First-principles data

Calculations on As5In8N3 (No. 25) with HSE yield a computed gap between filled and empty levels of 0.117 eV. With MGGAC, we obtain for a substitutional Re impurity at the Ti site in ordered Zr0.5Ti0.5Se2 (No. 10) (1 out of 4) a density of states within about 0.4 eV of the Fermi level of 0.099 states/eV per atom, a spin polarisation near the Fermi level of -9.59 %, a net spin moment of the cell of 3.01 μB and a largest spin moment on one atom of 2.141 μB. With r²SCAN+rVV10, we obtain for a two-dimensional structure of CdCl2SSn (No. 63) (2 layers thick) an electron affinity of 3.05 eV. Calculations on a neutral Pt-site vacancy in MgPt2Y (No. 225) (pure-element reservoirs, 32-atom supercell) with PET-MAD-S 1.6 (machine-learned potential) yield a formation energy of 1.39 eV. With r²SCAN, we obtain for a (001)-oriented surface of C3Hf2Nb (No. 139) (13.6 Å thick layer) a mean distance to the nearest neighbour of 2.219 Å, a distance between the film's outermost nuclei of 11.33 Å and a shortest distance between two atoms of 2.172 Å. With HISS, we obtain for a substitutional O impurity at the F site (site 6 of 6) in a sheet of CuF12V2 (2.08% O-doped) (remark: doubtful) an ionization energy of 10.87 eV. With PET-MAD-S 1.6 (machine-learned potential), we obtain for a substitutional Ge impurity at the C site in AlCTi2 MAX phase (1 out of 8) a substitution energy of 4.20 eV. With r²SCAN+rVV10, we obtain for a two-dimensional structure of BiGeSbTe4 (No. 12) (2 layers thick) an ionization energy of 4.86 eV. With HSE, we obtain for a neutral Mg vacancy in MgZn2S2Se (Cm) (36-atom cell, from the pure elements) (remark: doubtful: it includes the strain energy of another functional's geometry) a formation energy of 6.28 eV. With r²SCAN, we obtain for a neutral Ni vacancy in NiAl7 (Fm-3m) (64-atom cell) a mean outward shift of the defect site's first shell of neighbours of 0.065 Å and a largest shift of a host atom of 0.065 Å. Calculations on Ga3InSe2Te2 (No. 8) with MS0 yield a computed smallest direct gap of 0.606 eV. With r²SCAN, we obtain for the (11-20) surface of BaIrGa2 (R-3m) (8.6 Å film) a surface energy of 0.99 J/m2. Calculations on the (10-11) surface of Sr4HgPb2 (R-3m) (9.6 Å film) with r²SCAN yield a work function of 2.88 eV. Calculations on a (100)-oriented surface of Be3O4Zn (No. 121) (4.0 Å thick layer) with r²SCAN (remark: doubtful: the cells may differ in a second way, such as a distortion that only some of them made, so their differences needn't come from the stated change) yield an electron affinity of 5.58 eV. Calculations on a neutral Fe-site vacancy in FeNi5Pd2 (No. 139) (pure-element reservoirs, 32-atom supercell) with MACE-MPA-0 (machine-learned potential) yield a formation energy of 2.03 eV. With GGA-PBEsol, we obtain for a neutral Cu interstitial in SnSi7 (P21/m) (32-atom cell, Si-rich) a formation energy of 1.00 eV.